compound  symmetry  theory  result
CaCu4Zn4  I4/m  DFT (r2SCAN)  bandwidth of hyperbolic dispersion 0.00 eV; average interband contribution to Im(ε) in the 800–2500 nm range 38
Bi2Sn2Te5  P-3m1  r2SCAN+rVV10  mean Bader charge on bismuth atoms 0.75 e; mean Bader charge on tin atoms 0.70 e; mean Bader charge on tellurium atoms -0.58 e
Y6P5 (yttrium phosphide)  #12  DFT (r2SCAN)  N_4d(E_F) of Y in states/(eV·Y atom) 0.37; N_3p(E_F) of P in states/(eV·P atom) 0.042
C18H24N4O8S2  #2  r2SCAN+rVV10  bandgap pressure coefficient α_P -67.6 meV/GPa; calculated band-gap deformation potential dE_g/d ln V 0.98 eV; calculated volume deformation potential of the minimum direct band gap 0.54 eV; B 14.4 GPa
CoIn2O4  Fd-3m  r2SCAN+U  energy offset ΔE to the next same-spin valence band 0.00 eV
Mn2O(BO3)  #14  r2SCAN+U  electron DOS effective mass 13 m_e; CB effective density of states at 300 K 1.1e+21 cm⁻³; spacing of the two lowest conduction bands in the spin channel of the CBM 0.00 eV; effective hole mass 7.6 m_e; effective hole mass for density of states calculations 10 m_e; N_V (300 K) 7.9e+20 cm⁻³
Ca-La-Pd-Ga compound CaLaPd4Ga2  #187  DFT (r2SCAN)  N_3d(E_F) of Ca in states/(eV·Ca atom) 0.27; N_5d(E_F) of La in states/(eV·La atom) 0.74; N_4f(E_F) of La in states/(eV·La atom) 0.076; N_4d(E_F) of Pd in states/(eV·Pd atom) 0.18; N_4s(E_F) of Ga in states/(eV·Ga atom) 0.052; N_4p(E_F) of Ga in states/(eV·Ga atom) 0.61
Ni-Pt-Zn compound Ni2PtZn  #119  DFT (r2SCAN)  calculated bandgap energy 0.00 eV